Computed values

crystal; symmetry; case; functional; electron affinity χ [eV]
Y3Si5ON9; Pbcm; (0 1 0)-oriented surface, top layer Y, then 2 N (out of SiON2) and 2 Y, from the bulk band edges; r²SCAN; 0.76